{"compound": "YSrCsCl6", "space_group": "P312, #149", "method": "r2SCAN+rVV10", "ΔEf [eV atom⁻¹]": -2.7}
{"compound": "SrIrAl9", "space_group": "P63/mmc", "method": "DFT (r2SCAN)", "unscreened intraband plasma energy [eV]": 3.94, "lowest of the three principal unscreened plasma energies [eV]": 3.87, "energy of the lowest plasmon mode [eV]": 15.20, "plasmonic quality factor −ε1/ε2 at 633 nm": 0.08, "fraction of incident sunlight absorbed by an opaque specimen [%]": 36, "VLT (10 nm film) [%]": 15}
{"compound": "MnSr2Ge2O7", "space_group": "P-42_1m, #113", "method": "r2SCAN+U shifted to the HSE06 gap", "ordinary index no at 589 nm (E ⊥ c)": 1.74, "n (E ∥ c, λ = 589 nm)": 1.78}
{"compound": "ordered TiFeIrIn0.5Ga0.5", "space_group": "P-4m2, #115", "method": "DFT (r2SCAN)", "volume scaling exponent of the magnetic moment": 1.06, "bulk modulus B [GPa]": 178}